{"compound": "TlHgF3", "space_group": "Pm-3m", "method": "WC", "mean electron effective mass [electron masses]": 0.56}
{"compound": "face-centered cubic Xe", "method": "HSE06+D3", "mean electron effective mass [electron masses]": 0.45}
{"compound": "tetragonal perovskite BaTiO3", "method": "LDA", "mean electron effective mass [electron masses]": 0.56, "measured": "electron mass 6.5 m_e (n-type)"}
{"compound": "MoO3-II", "space_group": "P21/m", "method": "rev-vdW-DF2", "remark": "doubtful: two programs disagree under rev-vdW-DF2", "mean electron effective mass [electron masses]": 0.99}
{"compound": "PbSnS3", "space_group": "Cmcm", "method": "r2SCAN+SOC", "mean electron effective mass [electron masses]": 0.59}
{"compound": "Ag2Bi2ZrO4Se2", "space_group": "I4/mmm, tetragonal", "system": "-0.75% equibiaxial strain in (001)", "method": "PBEsol", "mean electron effective mass [electron masses]": 0.23}
{"compound": "Rb2KAu3Bi2", "space_group": "R-3m", "system": "+4.5% shear strain between [0001] and [11-20]", "method": "WC", "mean electron effective mass [electron masses]": 0.39}
{"compound": "CsBrCl2", "space_group": "P63/mmc, hexagonal", "system": "+3% equibiaxial strain in (0001)", "method": "HSE06", "mean electron effective mass [electron masses]": 1.62}
{"compound": "Zr3Pt2NiSi3", "space_group": "P3m1, trigonal", "method": "HSE06", "mean electron effective mass [electron masses]": 0.95}
{"compound": "kesterite-type Cu2ZnGeS4", "method": "HSE12s", "mean electron effective mass [electron masses]": 0.22}
{"compound": "C2I4O2Pt2", "space_group": "C2/c, monoclinic", "system": "at 4 GPa", "method": "HSE06+D3(BJ)", "mean electron effective mass [electron masses]": 0.81}
{"compound": "Ag2CdSiS3Te", "space_group": "Cm", "method": "HLE17", "mean electron effective mass [electron masses]": 0.23}
{"compound": "Ba2Sr2Se3Te", "space_group": "I4/mmm, tetragonal", "system": "at 2 GPa", "method": "HSE06", "mean electron effective mass [electron masses]": 0.37}
{"compound": "CsInMo2O8", "space_group": "P-3m1, trigonal", "system": "uniaxially strained by -2.4% along [11-20]", "method": "PBEsol", "remark": "doubtful", "mean electron effective mass [electron masses]": 2.10}
{"compound": "Ag3PSe4", "space_group": "Pmn21, orthorhombic", "system": "+1.5% equibiaxial strain in (001)", "method": "r²SCAN", "mean electron effective mass [electron masses]": 0.18}
{"compound": "RuAgF6", "space_group": "R-3", "method": "PBEsol", "remark": "doubtful", "mean electron effective mass [electron masses]": 1.42}
{"compound": "BaMgS2", "space_group": "Pmmn, orthorhombic", "method": "PBEsol", "mean electron effective mass [electron masses]": 0.49}
{"compound": "wurtzite AlAs", "space_group": "P63mc, hexagonal", "system": "uniaxially strained by +1% along [0001]", "method": "rVV10", "mean electron effective mass [electron masses]": 0.09, "measured": "unstrained AlAs (zinc blende, F-43m): electron mass 0.71 m_e (density-of-states)"}
{"compound": "Al6Si5", "space_group": "R-3c, rhombohedral", "system": "at 15 GPa", "method": "vdW-DF3-opt2", "mean electron effective mass [electron masses]": 0.21}
{"compound": "C2H8FN4O4P", "space_group": "Cc", "system": "-2.4% uniaxial strain along [001]", "method": "rVV10", "remark": "doubtful", "mean electron effective mass [electron masses]": 3.30}
{"compound": "Cs4Ag2AsSb", "space_group": "Amm2, orthorhombic", "method": "PBEsol", "remark": "doubtful", "mean electron effective mass [electron masses]": 0.43}
{"compound": "SrTaNO2", "space_group": "Pmc21, orthorhombic", "system": "uniaxially strained by -2% along [010]", "method": "WC", "mean electron effective mass [electron masses]": 0.65}
{"compound": "ZnIn2SnO6", "space_group": "R3, rhombohedral", "method": "r²SCAN", "mean electron effective mass [electron masses]": 0.20}
{"compound": "TlZn2I5", "space_group": "C2", "method": "AM05", "remark": "doubtful", "mean electron effective mass [electron masses]": 0.92}
{"compound": "C22H12N2O2S", "space_group": "P-1, triclinic", "method": "r2SCAN+D3(BJ)", "remark": "doubtful", "mean electron effective mass [electron masses]": 4.96}
{"compound": "MgTiIrAl", "space_group": "F-43m, cubic", "method": "N12", "mean electron effective mass [electron masses]": 0.88}
{"compound": "K6OSe2", "space_group": "P-3m1, trigonal", "method": "TASK", "mean electron effective mass [electron masses]": 0.45}
{"compound": "A-La2O3", "method": "LAK", "mean electron effective mass [electron masses]": 1.31}
{"compound": "Li2MgSiS4", "space_group": "I-4, tetragonal", "system": "+1% equibiaxial strain in (001)", "method": "PBEsol", "mean electron effective mass [electron masses]": 0.50}
{"compound": "LiPbCoH6", "space_group": "P3m1, trigonal", "method": "HSE06", "mean electron effective mass [electron masses]": 0.90}
{"compound": "Mg6GeO8", "space_group": "Fm-3m, cubic", "system": "+1.6% equibiaxial strain in (001)", "method": "r²SCAN", "mean electron effective mass [electron masses]": 0.37}
{"compound": "BaSrGa2Cl10", "space_group": "Imm2", "method": "PBEsol", "mean electron effective mass [electron masses]": 0.59}